According to MACE-MPA-0 (machine-learned potential), Nb<sub>2</sub>SnTi (P4<sub>2</sub>/mmc) (remark: doubtful: the cell is unstable against strain in DFT) has a bulk modulus K of 138 GPa.
At the WC level, Rb2AlF6 (P-3m1) shows a bulk modulus K of 27 GPa.
According to PBEsol, Sc<sub>2</sub>ZnZr (P4/mmm) has a bulk modulus K of 77 GPa.
At the PET-OMat-S (machine-learned potential) level, Ni<sub>2</sub>Si<sub>2</sub>Ta (I4/mmm) shows a bulk modulus K of 198 GPa.
According to PET-OMat-S (machine-learned potential), GeRu<sub>2</sub>SiY (I4mm) has a bulk modulus K of 143 GPa.
According to PET-OMAD-S (machine-learned potential), GaIn<sub>3</sub>Se<sub>2</sub>Y<sub>4</sub> (Pm) has a bulk modulus K of 68 GPa.
According to r²SCAN, AlH<sub>6</sub>Ti (R-3) (remark: doubtful: it relaxed to a cell whose proportions differ from the given one's by over 8%) has a bulk modulus K of 37 GPa.
According to PET-OMAD-S (machine-learned potential), NbPd<sub>6</sub>Sb (P4/mmm) has a bulk modulus K of 177 GPa.
At the HSE06 level, AlMnMoW (F-43m) shows a bulk modulus K of 190 GPa.
At the PBEsol level, Zr2Pt2GaAs (I-42d) shows a bulk modulus K of 152 GPa.
According to MACE-MPA-0 (machine-learned potential), As<sub>2</sub>CaCu<sub>2</sub> (P-3m1) has a bulk modulus K of 62 GPa.
At the PET-OMat-S (machine-learned potential) level, Ga<sub>2</sub>Ir<sub>3</sub>Sr (P6/mmm) shows a bulk modulus K of 149 GPa.